First-principles data

low-density a-InGaZnO₄ (ρ = 5.53 g/cm³), Zn atom (neighbours O at 1.89, 1.95, 2.07 and 2.30 Å; H at 1.79 Å; nearest metal Ga at 2.79 Å; 1.79 Å from the defect) at interstitial H (charge 0; as H on metal; nearest metals Zn at 1.8 Å, In at 2.4 Å, Zn at 2.5 Å, In at 2.9 Å and Ga at 3.2 Å) | DFT (r2SCAN) (remark: a learned potential made the glass; this form is never the stable one in HSE06) | atomic s spin population ρ_s in the PAW sphere -0.015 electrons | p-electron spin moment of the atom within its PAW sphere 0.009 electrons | local d spin magnetization in the PAW sphere 0.063 electrons